Computed values

compound	symmetry	system	theory	remark	surface energy [J/m2]
Ca₃Au₂AgIn₃	P-62m, no. 189	(10-10)-oriented surface, 13.7 Å film	PET-OMat-S (machine-learned potential)	-	0.74
Ru4Ir	R-3m	(10-11) surface, 6.9 Å film	hybrid DFT (HSE06)	doubtful: it includes the strain energy of another functional's geometry	3.27
RbK₂OsO₄	I-4m2, no. 119	(100)-oriented surface, 6.3 Å film	DFT (PBEsol)	-	0.43
Pd₃Ni₃Ge₂Si	P-62m, no. 189	(10-10)-oriented surface, 21.5 Å film	DFT (r2SCAN)	-	1.57
YRh₂Ga₂	P4/nmm, no. 129	(100)-oriented surface, 8.4 Å film	BLYP	doubtful: it includes the strain energy of another functional's geometry	0.83
Nb₄VGa₃	I4/mcm, no. 140	(101)-oriented surface, 6.7 Å film	DFT (PBEsol)	-	2.40
TiMoVO₆	P4₂nm, no. 102	(100)-oriented surface, 9.4 Å film	DFT (LDA)	doubtful: it includes the strain energy of another functional's geometry	1.18
LaPtPdAl₂	P4/nmm, no. 129	(100)-oriented surface, 6.5 Å film	DFT (PBEsol)	-	1.38
ZrTiAs₂	P6₃mc, no. 186	(11-20)-oriented surface, 3.7 Å film	DFT (r2SCAN)	-	1.05
Rb₂Cd₂SSe₂	C2/m, no. 12	(110)-oriented surface, 4.1 Å film	PET-OMAD-S+D3(BJ) (machine-learned potential)	-	0.50
CdSbP	C2	(100) surface, 6.6 Å film	PET-OMAD-S (machine-learned potential)	-	0.59
Mg₂YNi	Cmcm, no. 63	(110)-oriented surface, 11.1 Å film	hybrid DFT (HSE06)	doubtful: it includes the strain energy of another functional's geometry	1.13
Ca₃InN₃	P6₃/m, no. 176	(0001)-oriented surface, 12.5 Å film	DFT (r2SCAN)	-	0.63
InAlSbAs	P3m1, no. 156	(11-20)-oriented surface, 4.3 Å film	N12	doubtful: it includes the strain energy of another functional's geometry	0.37
AgCl	P4₂/mnm, no. 136	(100)-oriented surface, 7.1 Å film	PBEsol+D3(BJ)	doubtful: it includes the strain energy of another functional's geometry	0.19
Rh₃In	I4/mmm, no. 139	(100)-oriented surface, 7.9 Å film	MS0	doubtful: it includes the strain energy of another functional's geometry	2.06